Calculated properties

Cd4Se3Te, sheet / HSE06 / theoretical band gap: 0.25 eV